Simulation summary

Sr2RuAlO6 (space group Fm-3m), Ba substituting for Sr, 1 in 8 by HSE06 (remark: not the ground state) → calculated largest energy gap near the Fermi level 1.793 eV, calculated gap between the highest occupied and lowest unoccupied levels 1.793 eV, net μ_spin per cell 12 μB, maximum spin magnetic moment on a single atom 2.062 μB
HgZnSSe (space group Cm), substitutional nitrogen impurity at the sulfur site (N_S) (next to 1 Hg and 3 Zn), 1/9 substitution by HSE06 → substitution energy 3.97 eV